DFT results

formula, system, theory, remark, result
α-cristobalite SiO2(101) with 4.9 single silanols per nm², "reaction O-H* + HfCp(NMe2)3 → O-Hf(NMe2)3* + CpH (first ligand exchange), 1.63 nm² cell", RPBE//r2SCAN+rVV10, not checked against measurements, "E_ads before reaction (negative = bound) 0.39 eV; reaction energy at the most stable site found, from separated reactants to separated products -0.33 eV"
H-terminated Si(110) (one H per surface Si atom), "etch step (*Si)(*SiH)2SiH + MeOH(g) → (*Si)(*SiH)2Si(OCH3) + H2(g) (MeOH replacing H), simulation cell of 1.25 nm²", r2SCAN+rVV10, not checked against measurements, adsorption energy E_ads before reaction (negative = exothermic) -0.23 eV; overall reaction energy (isolated reactants to isolated products) -0.71 eV; energy change on forming the adsorbed products from the separated reactants -0.74 eV; energy required to desorb the volatile reaction product 0.03 eV